The (10-10) surface of NiAgCu4 [P-3m1] (9.0 Å film) was studied in DFT-PBEsol (remark: doubtful: two programs disagree under PBEsol), where its maximum local spin moment equals 0.000 Bohr magnetons.
Mo3VSe4Te4 [#156] was studied in mBEEF, where its maximum local spin moment equals 1.282 Bohr magnetons.
Within DFT (r2SCAN), K2CoS2 [Ibam] (remark: not the ground state) is found to have a maximum local spin moment of 2.429 Bohr magnetons.
PdCuBr6 [#12] was studied in r²SCAN+rVV10, where its maximum local spin moment equals 0.483 Bohr magnetons.
A (101) film of EuAgSeF (about 11 Å thick, with Te for the outermost Se) was studied in hybrid DFT (HSE06), where its maximum local spin moment equals 6.866 Bohr magnetons.
Within vdW-DF-cx, a (11-20)-oriented surface of LaMnSbO6 [#149] (7.7 Å slab) is found to have a maximum local spin moment of 2.577 Bohr magnetons.
A (100)-oriented surface of Mg4NiO5 [#12] (8.6 Å slab) was studied in r²SCAN+rVV10, where its maximum local spin moment equals 1.618 Bohr magnetons.
Na2Li2IrO4 [#12] was studied in r²SCAN+rVV10, where its maximum local spin moment equals 0.539 Bohr magnetons.
Within DFT (r2SCAN), Fe substituting for V in B2 VRu [Pm-3m] (1 in 16) is found to have a maximum local spin moment of 3.206 Bohr magnetons.
Within MS-B86bl, a (110)-oriented surface of Zr3Fe [#123] (9.0 Å slab) (remark: doubtful) is found to have a maximum local spin moment of 1.352 Bohr magnetons.
NbGa11Se18 [#1] was studied in DFT-PBEsol, where its maximum local spin moment equals 1.044 Bohr magnetons.
Within DFT (r2SCAN), Sn substituting for Al in K2H2AlOF5 [Cmcm] (1 in 4) (remark: doubtful: differences from other cells or methods may come from unequal k-meshes, smearings or other settings) is found to have a maximum local spin moment of 0.245 Bohr magnetons.
Within DFT-PBEsol, VRu2Si [#123] is found to have a maximum local spin moment of 0.481 Bohr magnetons.
Within r²SCAN+D3(BJ)-ATM, KGeVCl6 [#149] is found to have a maximum local spin moment of 2.086 Bohr magnetons.
A (100)-oriented surface of Rb2VCl3F [#71] (8.4 Å slab) was studied in DFT-PBEsol (remark: not the ground state), where its maximum local spin moment equals 2.239 Bohr magnetons.
An isolated sheet of CrSeI [#59] (1-layer-thick film) was studied in HSEsol, where its maximum local spin moment equals 3.136 Bohr magnetons.
InSn11O6F6Br6 [#1] was studied in DFT-PBEsol, where its maximum local spin moment equals 0.218 Bohr magnetons.
Neutral interstitial hafnium in ordered HfSnS2.5Se1.5 [#156] (supercell size: 48 atoms) was studied in DFT (LDA), where its maximum local spin moment equals 0.001 Bohr magnetons.
Within DFT (LDA), MgSc2MnO6 [#148] is found to have a maximum local spin moment of 2.866 Bohr magnetons.
Within DFT (r2SCAN), a (010)-oriented surface of monoclinic wolframite-type copper(II) tungstate (11.0 Å slab) (remark: not the ground state) is found to have a maximum local spin moment of 0.709 Bohr magnetons.
Mn2AgSnSe4 [#121] was studied in hybrid DFT (HSE06), where its maximum local spin moment equals 4.348 Bohr magnetons.
Within HSE06+SOC, KPrTe2 [#166] is found to have a maximum local spin moment of 1.836 Bohr magnetons and a largest absolute orbital contribution to an atom's magnetic moment of 2.755 Bohr magnetons.
A (11-20)-oriented surface of LiCrSe2 [#166] (3.7 Å slab) was studied in DFT (r2SCAN), where its maximum local spin moment equals 3.086 Bohr magnetons.
Within PBEsol+SOC, GdYSc2O6 [#31] is found to have a maximum local spin moment of 6.739 Bohr magnetons, a largest absolute orbital contribution to an atom's magnetic moment of 0.017 Bohr magnetons and an alloy formation enthalpy from the Pnma parent compounds GdScO3 and YScO3 of 0.262 meV/atom.
The (110) surface of Co3In2O8 [C2/m] (9.9 Å film) was studied in HISS, where its maximum local spin moment equals 2.303 Bohr magnetons.
Within hybrid DFT (HSE06), a phosphorus atom occupying a magnesium lattice site (site 1 of 2) in beta-magnesium molybdate (12.5% P-doped) (remark: doubtful: differences from other cells or methods may come from unequal k-meshes, smearings or other settings) is found to have a maximum local spin moment of 0.475 Bohr magnetons.
A (110)-oriented surface of TaNbMoMn [#99] (6.6 Å slab) was studied in DFT (r2SCAN), where its maximum local spin moment equals 3.456 Bohr magnetons.
Within hybrid DFT (HSE06), a neutral I vacancy in Ca4N2ClI [R-3m] (32-atom cell) (remark: doubtful) is found to have a maximum local spin moment of 0.010 Bohr magnetons.
Within hybrid DFT (HSE06), MgFeF4 [#15] is found to have a maximum local spin moment of 3.603 Bohr magnetons.
Within hybrid DFT (HSE06), a (001)-oriented surface of RhAg2F8 [#12] (8.7 Å slab) is found to have a maximum local spin moment of 0.713 Bohr magnetons.
Within HISS, a (10-10)-oriented surface of CuAuO2 [#194] (5.2 Å slab) is found to have a maximum local spin moment of 0.522 Bohr magnetons.
Within DFT-PBEsol, a film with its surfaces parallel to the (11-20) planes of gadolinium(III) oxide (Gd2O3) (approx. thickness 7 Å, La instead of the outermost Gd) is found to have a maximum local spin moment of 6.840 Bohr magnetons.